Simulation summary

With PET-OMat-S (machine-learned potential), we obtain for monoclinic PbO2 (C2/m, no. 12) a frequency of the lowest Γ-point optical mode (negative values denote imaginary frequencies) of 71.14 cm-1.
Calculations on Cu3Au-type Mn3Ge (uniaxial strain ε = -1.2% along [001]) with DFT-r2SCAN yield a frequency of the lowest Γ-point optical mode (negative values denote imaginary frequencies) of 181.4 cm-1.
Calculations on rhombohedral InS (R-3m, no. 166) with rVV10 yield a frequency of the lowest Γ-point optical mode (negative values denote imaginary frequencies) of 45.20 cm-1.
With DFT-PBEsol, we obtain for Ni2CuGa (I4/mmm) a frequency of the lowest Γ-point optical mode (negative values denote imaginary frequencies) of 192.4 cm-1.
With BEEF-vdW, we obtain for trigonal KScS2 (P-3m1, no. 164) a frequency of the lowest Γ-point optical mode (negative values denote imaginary frequencies) of 91.68 cm-1.
With DFT-HSE06, we obtain for tetragonal BaAu2Ga2 (I4/mmm, no. 139) a frequency of the lowest Γ-point optical mode (negative values denote imaginary frequencies) of 56.17 cm-1.
Calculations on WNb2CN2 (Amm2) with DFT-PBEsol yield a frequency of the lowest Γ-point optical mode (negative values denote imaginary frequencies) of 223.5 cm-1.
With optB88-vdW, we obtain for trigonal CuIn2SnBi (P3m1, no. 156) a frequency of the lowest Γ-point optical mode (negative values denote imaginary frequencies) of 43.55 cm-1.
With DFT-HSE06, we obtain for orthorhombic Ti3MoRu2 (Cmmm, no. 65) a frequency of the lowest Γ-point optical mode (negative values denote imaginary frequencies) of 150.0 cm-1.
With DFT (LDA), we obtain for cubic LiCaIrH6 (F-43m, no. 216) a frequency of the lowest Γ-point optical mode (negative values denote imaginary frequencies) of 174.9 cm-1, a mean electronic dielectric constant ε_∞ of 4.538, a static refractive index n(0) averaged over directions of 2.130 and a n_e − n_o of 0.000.
With DFT-r2SCAN, we obtain for tetragonal Co3SiAl2 (P4/mmm, no. 123) a frequency of the lowest Γ-point optical mode (negative values denote imaginary frequencies) of 158.6 cm-1.
With DFT-PBEsol, we obtain for trigonal NaLi2AcP2 (P-3m1, no. 164) a frequency of the lowest Γ-point optical mode (negative values denote imaginary frequencies) of 101.4 cm-1.
With DFT-r2SCAN, we obtain for wurtzite-stannite Cu2ZnSiS4 (uniaxial strain ε = +1.5% along [001]) a frequency of the lowest Γ-point optical mode (negative values denote imaginary frequencies) of 67.09 cm-1, a mean electronic dielectric constant ε_∞ of 6.706 and a static refractive index n(0) averaged over directions of 2.590.
With DFT-PBEsol, we obtain for rhombohedral LiSnF3 (R3m, no. 160) a frequency of the lowest Γ-point optical mode (negative values denote imaginary frequencies) of 124.2 cm-1.
With HSE12s, we obtain for tetragonal SrTiPt (P4/nmm, no. 129) a frequency of the lowest Γ-point optical mode (negative values denote imaginary frequencies) of 79.38 cm-1.
Calculations on Cd5OS4 (I-4m2) with DFT-PBEsol yield a frequency of the lowest Γ-point optical mode (negative values denote imaginary frequencies) of 37.27 cm-1.
With DFT-HSE06, we obtain for hexagonal YSi2 (under +3.6% shear between [0001] and [1-100]) a frequency of the lowest Γ-point optical mode (negative values denote imaginary frequencies) of 119.8 cm-1.
Calculations on CaMg5As4 (P-3m1) with DFT-PBEsol yield a frequency of the lowest Γ-point optical mode (negative values denote imaginary frequencies) of 63.91 cm-1.
With DFT (LDA), we obtain for trigonal RbKZn2Bi2 (P-3m1, no. 164) a frequency of the lowest Γ-point optical mode (negative values denote imaginary frequencies) of 30.64 cm-1.
With HSE06+D3, we obtain for rhombohedral H4GeNCl3 (R3, no. 146) (under an applied pressure of 1 GPa) a frequency of the lowest Γ-point optical mode (negative values denote imaginary frequencies) of 54.96 cm-1.
With DFT-PBEsol, we obtain for hexagonal YNbN2 (P63/mmc, no. 194) (under biaxial strain of +1.5% in the (0001) plane) a frequency of the lowest Γ-point optical mode (negative values denote imaginary frequencies) of 114.9 cm-1.
Calculations on rhombohedral In3ScO6 (R-3, no. 148) (in the Y3ScO6 lattice) with DFT-r2SCAN yield a frequency of the lowest Γ-point optical mode (negative values denote imaginary frequencies) of 89.87 cm-1, a mean electronic dielectric constant ε_∞ of 4.590, a static refractive index n(0) averaged over directions of 2.142 and a n_e − n_o of -0.052.
With DFT-PBEsol, we obtain for tetragonal Ti3Pd2Zn (P4mm, no. 99) a frequency of the lowest Γ-point optical mode (negative values denote imaginary frequencies) of 89.29 cm-1.
With DFT-PBEsol, we obtain for tetragonal Cs2TlVSe4 (I-42m, no. 121) (uniaxial ε_[110] = -2.25%, ε_⊥ = 0) a frequency of the lowest Γ-point optical mode (negative values denote imaginary frequencies) of 33.24 cm-1.